According to HSE06, vanadium dioxyfluoride (space group P2_12_12_1) has a theoretical Eg (direct) of 3.17 eV.